{"compound": "GeH8", "space_group": "I-4m2", "system": "at a pressure of 1 GPa", "method": "GLLB-SC", "calculated VBM–CBM gap [eV]": 10.45}
{"compound": "InPd4BiSb2", "space_group": "Cm", "system": "Cm ordered phase", "method": "HISS", "calculated VBM–CBM gap [eV]": 0.00}
{"compound": "Na2HF", "space_group": "P4/mmm", "method": "r2SCANh", "calculated VBM–CBM gap [eV]": 4.91}
{"compound": "Fe3RhSi4", "space_group": "R3", "method": "r²SCAN", "calculated VBM–CBM gap [eV]": 0.00}
{"compound": "YCuSi", "space_group": "P4/nmm", "method": "HSE12", "calculated VBM–CBM gap [eV]": 0.00}
{"compound": "36H-silicon carbide", "method": "HSE06", "calculated VBM–CBM gap [eV]": 2.72, "lab value": "SiC (4H, P63mc): band gap 3.28 eV (300 K)"}
{"compound": "NbCo2Al3", "space_group": "P4/mmm", "method": "PBEsol", "calculated VBM–CBM gap [eV]": 0.00}
{"compound": "barium nickelate (BaNiO3)", "space_group": "P63mc", "system": "+0.75% (0001) biaxial strain", "method": "PBEsol+DMFT", "calculated VBM–CBM gap [eV]": 1.71}
{"compound": "Cu2CdGeS4", "space_group": "Aem2", "method": "HSE06", "calculated VBM–CBM gap [eV]": 1.46, "lab value": "Cu2CdGeS4 (orthorhombic, Pmn21): band gap 2.05 eV"}
{"compound": "WPtNi6", "space_group": "P4/mmm", "method": "HSEsol", "calculated VBM–CBM gap [eV]": 0.00}
{"compound": "AuNaS", "space_group": "Cmcm", "method": "PBE0", "calculated VBM–CBM gap [eV]": 3.76}
{"compound": "Sr3TeS6", "space_group": "C2/m", "method": "SCAN0", "remark": "doubtful", "calculated VBM–CBM gap [eV]": 1.73}
{"compound": "MgCd2Te3", "space_group": "C2", "system": "+1.5% [100]/[010] shear strain", "method": "optB88-vdW", "calculated VBM–CBM gap [eV]": 0.75}
{"compound": "ordered LaTe0.5S0.5", "space_group": "R-3m", "method": "vdW-DF3-opt1", "calculated VBM–CBM gap [eV]": 0.00}
{"compound": "TaNb2WC4", "space_group": "R3m", "method": "HSE06", "calculated VBM–CBM gap [eV]": 0.00}
{"compound": "La2AlLuO6", "space_group": "Pm", "system": "+2% uniaxial strain along [001], other dimensions held", "method": "r²SCAN", "calculated VBM–CBM gap [eV]": 3.71}